First-principles data

A neutral zinc vacancy (VZn) in ZnCd₂MgSe₄ (space group P-42m, no. 111) (cell size N_atoms = 32) was studied in PBEsol (remark: doubtful: the moment doesn't fit the electron count, so bands are partly filled on this k-mesh), where its net spin moment of the cell equals 0.650 μB and its largest spin moment on one atom equals 0.064 μB.
A neutral platinum vacancy (VPt) (site 5 of 5) in Sn₃GaPt₁₂ (space group P4/mmm, no. 123) (cell size N_atoms = 32) was studied in SOGGA, where its density of states within about 0.4 eV of the Fermi level equals 0.394 states/eV per atom.
Within HSE06, the (100) facet of UCs₂O₄ (space group I4/mmm, no. 139) (4.4 Å thick film) is found to have an ionization energy of 4.46 eV.
A neutral magnesium-on-lanthanum antisite (MgLa) in Sn₆LaMg (space group P4/mmm, no. 123) (cell size N_atoms = 32) was studied in r2SCAN, where its density of states within about 0.4 eV of the Fermi level equals 0.434 states/eV per atom.